Calculated properties

According to B3LYP-D4/C-PCM, the intermediate in the aqueous oxidation of the Ge-Ge bond of Ge(GeH3)2F-GeH3 (a cluster model of germanium) by H2O2 (3 further explicit waters, etchant at 1 mol/L, multistep oxidation; at this point: adduct) has a distance between the central Ge and the leaving Ge of 2.442 Å, a Ge–O distance to the incoming group of 2.175 Å and a bond angle between the newly attached and departing groups of 89 deg.
According to B3LYP-D4/C-PCM, the second intermediate in the aqueous cleavage of the Ge-Ge bond of Ge(GeH3)(OH)2-GeH3 (a cluster model of germanium) by OH⁻ (3 further explicit waters, etchant at 1 mol/L, associative path; at this point: with the bond broken and a new group on the center) has a distance between the central Ge and the leaving Ge of 4.211 Å.
According to B3LYP-D4/C-PCM, the transition state in the aqueous oxidation of the Ge-Ge bond of Ge(GeH3)3-GeH3 (a cluster model of germanium) by peracetic acid (3 further explicit waters, etchant at 1 mol/L, one-step oxidation; at this point: 2 Ge-O bonds form, Ge-Ge breaks and O-O breaks) has a distance between the central Ge and the leaving Ge of 2.584 Å, a magnitude of the imaginary vibrational frequency of 506 cm⁻¹, a forming Ge–O bond distance of 2.618 Å and an attack angle relative to the bond to the leaving group of 54 deg.
According to B3LYP-D4/C-PCM, the second transition state in the aqueous oxidation of the Ge-Ge bond of Ge(GeH3)3-GeH3 (a cluster model of germanium) by HO2⁻ (3 further explicit waters, etchant at 1 mol/L, multistep oxidation; at this point: Ge-O forms and O-O breaks) has a distance between the central Ge and the leaving Ge of 3.108 Å, a magnitude of the imaginary vibrational frequency of 415 cm⁻¹, a forming Ge–O bond distance of 2.734 Å and an attack angle relative to the bond to the leaving group of 37 deg.
At the ωB97X-D3(BJ) level, gaseous Ge2 (name: digermanium) shows a Ge-Ge internuclear distance of 2.332 Å.
According to B3LYP-D4/C-PCM, the second transition state in the aqueous cleavage of the Ge-Ge bond of GeH(GeH3)2-GeH3 (a cluster model of germanium) by OH⁻ (3 further explicit waters, etchant at 1 mol/L, direct path with no adduct; at this point: H transfer) has a distance between the central Ge and the leaving Ge of 4.162 Å and a magnitude of the imaginary vibrational frequency of 1312 cm⁻¹.
According to B3LYP-D4/C-PCM, Ge(GeH$_3$)$_2$(OH)-GeH$_3$(aq) (reactant state, dash marks the bond to be attacked) has a distance between the central Ge and the leaving Ge of 2.448 Å.
At the B3LYP-D4/C-PCM level, the intermediate in the aqueous cleavage of the Ge-Ge bond of GeH2(GeH3)-GeH3 (a cluster model of germanium) by NH2O⁻ (3 further explicit waters, etchant at 1 mol/L, direct path with no adduct; at this point: with the bond broken and a new group on the center) shows a distance between the central Ge and the leaving Ge of 5.132 Å, a Ge–O distance to the incoming group of 1.860 Å and a bond angle between the newly attached and departing groups of 56 deg.
At the B3LYP-D4/C-PCM level, the transition state in the aqueous cleavage of the Ge-Ge bond of GeH(GeH3)2-GeH3 (a cluster model of germanium) by HF (3 further explicit waters, etchant at 1 mol/L, direct path with no adduct; at this point: Ge-F forms, Ge-Ge breaks and 4 H transfers) shows a distance between the central Ge and the leaving Ge of 3.541 Å, a magnitude of the imaginary vibrational frequency of 207 cm⁻¹, a forming Ge–F bond distance of 1.869 Å and an attack angle relative to the bond to the leaving group of 175 deg.
At the B3LYP-D4/C-PCM level, the second transition state in the aqueous oxidation of the Ge-Ge bond of Ge(OH)3-GeH3 (a cluster model of germanium) by HO2⁻ (3 further explicit waters, etchant at 1 mol/L, multistep oxidation; at this point: Ge-O forms, Ge-Ge breaks, O-O breaks and 2 H transfers) shows a distance between the central Ge and the leaving Ge of 2.600 Å and a magnitude of the imaginary vibrational frequency of 504 cm⁻¹.
According to B3LYP-D4/C-PCM, the transition state in the aqueous oxidation of the Ge-Ge bond of GeH2(GeH3)-GeH3 (a cluster model of germanium) by HOCl (3 further explicit waters, etchant at 1 mol/L, one-step oxidation; at this point: 2 Ge-O bonds form, Ge-Ge breaks, O-Cl breaks and H transfer) has a distance between the central Ge and the leaving Ge of 2.595 Å, a magnitude of the imaginary vibrational frequency of 419 cm⁻¹, a forming Ge–O bond distance of 2.372 Å and an attack angle relative to the bond to the leaving group of 57 deg.
According to B3LYP-D4/C-PCM, the first intermediate in the aqueous cleavage of the Ge-Ge bond of Ge(GeH3)(SiH3)(OH)-GeH3 (a cluster model of SiGe) by OH⁻ (3 further explicit waters, etchant at 1 mol/L, associative path; at this point: adduct) has a distance between the central Ge and the leaving Ge of 2.438 Å.
According to B3LYP-D4/C-PCM, the third transition state in the aqueous cleavage of the Ge-Ge bond of Ge(OGeH3)3-GeH3 (a cluster model of germanium under its native oxide) by water (3 further explicit waters, in pure water, associative path; at this point: 2 H transfers) has a distance between the central Ge and the leaving Ge of 4.047 Å and a magnitude of the imaginary vibrational frequency of 1336 cm⁻¹.
At the B3LYP-D4/C-PCM level, the second transition state in the aqueous cleavage of the Ge-Ge bond of GeH2F-GeH3 (a cluster model of germanium) by HF2⁻ (3 further explicit waters, etchant at 1 mol/L, associative path; at this point: Ge-F forms, Ge-Ge breaks and H transfer) shows a distance between the central Ge and the leaving Ge of 3.838 Å, a magnitude of the imaginary vibrational frequency of 100 cm⁻¹, a forming Ge–F bond distance of 2.401 Å and an attack angle relative to the bond to the leaving group of 93 deg.
At the B3LYP-D4/C-PCM level, the third transition state in the aqueous cleavage of the Ge-Ge bond of Ge(OH)3-GeH3 (a cluster model of germanium) by OH⁻ (3 further explicit waters, etchant at 1 mol/L, associative path; at this point: H transfer) shows a distance between the central Ge and the leaving Ge of 4.165 Å and a magnitude of the imaginary vibrational frequency of 1382 cm⁻¹.
According to B3LYP-D4/C-PCM, the intermediate in the aqueous cleavage of the Ge-Ge bond of GeH2(OH)-GeH3 (a cluster model of germanium) by HF2⁻ (3 further explicit waters, etchant at 1 mol/L, direct path with no adduct; at this point: with the bond broken and a new group on the center) has a distance between the central Ge and the leaving Ge of 3.817 Å, a Ge–F distance to the incoming group of 1.803 Å and a bond angle between the newly attached and departing groups of 164 deg.
At the B3LYP-D4/C-PCM level, the first transition state in the aqueous cleavage of the Ge-Ge bond of Ge(GeH3)2(OH)-GeH3 (a cluster model of germanium) by HF2⁻ (3 further explicit waters, etchant at 1 mol/L, direct path with no adduct; at this point: Ge-F forms and Ge-Ge breaks) shows a distance between the central Ge and the leaving Ge of 3.435 Å, a magnitude of the imaginary vibrational frequency of 92 cm⁻¹, a forming Ge–F bond distance of 1.860 Å and an attack angle relative to the bond to the leaving group of 173 deg.